First-principles data

Within r²SCAN+rVV10, an unsupported 6-cation-layer Hf0.5Zr0.5O2 (100) slab cleaved from the centrosymmetric orthorhombic Pbcn phase (indexed on a 4.9 × 5.7 × 5.2 Å cell, Hf and Zr in alternate planes, at -3% biaxial strain, bare) (remark: not checked against measurements; the film left that phase as it relaxed, and what it became depends on the search) is found to have a mean surface M–(μ_2-O) bond distance of 1.97 Å, a Bader partial charge averaged over surface oxygen atoms bridging 2 cations of -1.21 e, a mean surface M–(μ_4-O) bond distance of 2.26 Å and a Bader partial charge averaged over surface oxygen atoms bridging 4 cations of -1.39 e.